When neutral Li at an interstitial site in ordered Al0.25Ga0.75Sb (space group P-43m) (supercell size: 32 atoms, reference: pure elements) is calculated with PET-OMAD-S (machine-learned potential), the defect formation enthalpy ΔH_f is -0.68 eV.

We ran DFT (PBEsol) on a neutral vacancy on the Cu sublattice in TiCuAl4 (space group I-4m2) (supercell size: 24 atoms, reference: pure elements) (remark: doubtful: it includes the strain energy of another functional's geometry) and found that its defect formation enthalpy ΔH_f is 1.15 eV.

We ran r2SCAN meta-GGA on a neutral vacancy on the Cu sublattice in TiNbCuAl5 (space group P4/mmm) (supercell size: 32 atoms, reference: pure elements) and found that its defect formation enthalpy ΔH_f is 1.16 eV.

When a neutral vacancy on the Fe sublattice (next to 8 Fe) in triiron silicide (space group Fm-3m) (supercell size: 32 atoms, chemical potential limit: Fe-rich) is calculated with AM05 (remark: doubtful: it includes the strain energy of another functional's geometry), the defect formation enthalpy ΔH_f is 2.06 eV.